DFT results

| compound | system | functional | remark | result |
|---|---|---|---|---|
| free-standing (101) slab of polar orthorhombic (Pca21) ZrO₂ with 8 cation layers | top and bottom surfaces each with 1 adsorbed H₂O per 37 Å² cell, polar direction c | r2SCAN+rVV10 | not checked against measurements; it may have no barrier to the lower form; only metastable | ⟨q_Bader⟩ of cations in cation layer 1 (numbered from the surface that P points to) 2.63 e; ⟨q_Bader⟩ of cations in cation layer 2 (numbered from the surface that P points to) 2.67 e; ⟨q_Bader⟩ of cations in cation layer 3 (numbered from the surface that P points to) 2.68 e; ⟨q_Bader⟩ of cations in cation layer 4 (numbered from the surface that P points to) 2.68 e; ⟨q_Bader⟩ of cations in cation layer 5 (numbered from the surface that P points to) 2.68 e; ⟨q_Bader⟩ of cations in cation layer 6 (numbered from the surface that P points to) 2.68 e |
| freestanding (011)-oriented nonpolar Pbcn Hf₀.₅Zr₀.₅O₂ thin film with a thickness of 3 cation layers | indexing cell: 4.9 × 5.7 × 5.2 Å, cation order: alternating Hf/Zr planes, adsorbates: none | r2SCAN+rVV10 | not checked against measurements; it may have no barrier to the lower form; only metastable | avg. cation Bader charge, cation layer no. 1 from higher-vacuum-level surface 2.55 e; avg. cation Bader charge, cation layer no. 2 from higher-vacuum-level surface 2.62 e; avg. cation Bader charge, cation layer no. 3 from higher-vacuum-level surface 2.51 e |
| free-standing (100) slab of antipolar orthorhombic (Pbca) HfO₂ with 6 cation layers | indices based on a 10.0 × 5.2 × 5.0 Å unit cell, +3% in-plane biaxial strain, no adsorbates | r2SCAN+rVV10 | not checked against measurements; it may have no barrier to the lower form; only metastable | average Bader charge per cation in cation layer 1 from each surface, both sides averaged 2.57 e; average Bader charge per cation in cation layer 2 from each surface, both sides averaged 2.65 e; average Bader charge per cation in cation layer 3 from each surface, both sides averaged 2.67 e |